DFT results

Mg3IrPd2Sn3 (space group P-62m)
functional: r²SCAN
avg. Bader charge (Mg): 1.60 e
avg. Bader charge (Ir): -2.36 e
avg. Bader charge (Pd): -1.03 e
avg. Bader charge (Sn): -0.12 e

SrCa2F7 (space group Cm)
functional: r²SCAN
avg. Bader charge (Sr): 1.72 e
avg. Bader charge (Ca): 1.71 e
avg. Bader charge (F): -0.73 e

YIrSi (space group P4/nmm)
functional: r²SCAN
avg. Bader charge (Y): 1.57 e
avg. Bader charge (Ir): -1.49 e
avg. Bader charge (Si): -0.08 e

KLi2ScI6 (space group R3)
functional: r²SCAN+rVV10
avg. Bader charge (K): 0.82 e
avg. Bader charge (Li): 0.91 e
avg. Bader charge (Sc): 1.83 e
avg. Bader charge (I): -0.74 e

C8H7Br2NO (space group P21/c)
functional: r²SCAN+rVV10
avg. Bader charge (C): 0.17 e
avg. Bader charge (H): 0.19 e
avg. Bader charge (O): -1.21 e
avg. Bader charge (N): -1.32 e
avg. Bader charge (Br): -0.08 e

C22H32Na2O16 (space group P-1)
functional: r²SCAN+rVV10
avg. Bader charge (Na): 0.89 e
avg. Bader charge (H): 0.42 e
avg. Bader charge (C): 0.22 e
avg. Bader charge (O): -1.26 e

Fr2ZnSe2 (space group Ibam)
functional: r²SCAN+rVV10
avg. Bader charge (Fr): 0.77 e
avg. Bader charge (Zn): 0.75 e
avg. Bader charge (Se): -1.15 e

LaYCu2 (space group Amm2)
functional: r²SCAN
avg. Bader charge (La): 1.15 e
avg. Bader charge (Y): 1.46 e
avg. Bader charge (Cu): -1.31 e

RbAl(SeO4)2 (space group P-3m1)
functional: r²SCAN
avg. Bader charge (Rb): 0.91 e
avg. Bader charge (Al): 2.64 e
avg. Bader charge (Se): 3.12 e
avg. Bader charge (O): -1.22 e

K2MnSi4O10 (space group P-1)
functional: r²SCAN+U
avg. Bader charge (K): 0.88 e
avg. Bader charge (Mn): 1.56 e
avg. Bader charge (Si): 3.33 e
avg. Bader charge (O): -1.67 e

Cs2MnSnCl6 (space group Fm-3m)
functional: r²SCAN+U+rVV10
avg. Bader charge (Cs): 0.88 e
avg. Bader charge (Mn): 1.45 e
avg. Bader charge (Sn): 1.36 e
avg. Bader charge (Cl): -0.76 e

SrGa2Si2O8 (space group C2/c)
functional: r²SCAN
avg. Bader charge (Sr): 1.71 e
avg. Bader charge (Ga): 2.01 e
avg. Bader charge (Si): 3.32 e
avg. Bader charge (O): -1.55 e

Pt4GeSi3 (space group Pm)
functional: r²SCAN
avg. Bader charge (Pt): -1.02 e
avg. Bader charge (Ge): 0.60 e
avg. Bader charge (Si): 1.16 e

LaAu5Si2 (space group Immm)
functional: r²SCAN
avg. Bader charge (La): 1.75 e
avg. Bader charge (Au): -0.65 e
avg. Bader charge (Si): 0.76 e

SrAg2FeF8 (space group P2/m)
functional: r²SCAN+U
avg. Bader charge (Ag): 1.06 e
avg. Bader charge (Sr): 1.74 e
avg. Bader charge (Fe): 2.14 e
avg. Bader charge (F): -0.75 e

RbAsO2 (space group Pbcm)
functional: r²SCAN
avg. Bader charge (Rb): 0.86 e
avg. Bader charge (As): 1.67 e
avg. Bader charge (O): -1.27 e

Y4NiGa (space group P21/m)
functional: r²SCAN
avg. Bader charge (Y): 1.20 e
avg. Bader charge (Ni): -2.50 e
avg. Bader charge (Ga): -2.31 e

Ca3IrAl3Si2 (space group P-62m)
functional: r²SCAN
avg. Bader charge (Ca): 1.33 e
avg. Bader charge (Ir): -3.71 e
avg. Bader charge (Al): 1.34 e
avg. Bader charge (Si): -2.14 e

ReOCl4 (space group P21/c)
functional: r²SCAN+rVV10
avg. Bader charge (Re): 2.28 e
avg. Bader charge (O): -0.65 e
avg. Bader charge (Cl): -0.41 e

Ba2(BO3)I (space group P-3m1)
functional: r²SCAN
avg. Bader charge (Ba): 1.58 e
avg. Bader charge (B): 2.39 e
avg. Bader charge (O): -1.59 e
avg. Bader charge (I): -0.77 e

Y5GeSi2 (space group I4/mcm)
functional: r²SCAN
avg. Bader charge (Y): 1.37 e
avg. Bader charge (Ge): -2.43 e
avg. Bader charge (Si): -2.13 e

HfMoCu (space group P4/nmm)
functional: r²SCAN
avg. Bader charge (Hf): 1.28 e
avg. Bader charge (Mo): -0.58 e
avg. Bader charge (Cu): -0.70 e

V6CS2 (space group C2/m)
functional: r²SCAN
avg. Bader charge (V): 0.81 e
avg. Bader charge (C): -1.80 e
avg. Bader charge (S): -1.52 e

Ca3Ni2Si4O14 (space group C2/c)
functional: r²SCAN+U
avg. Bader charge (Ca): 1.66 e
avg. Bader charge (Ni): 1.51 e
avg. Bader charge (Si): 3.31 e
avg. Bader charge (O): -1.52 e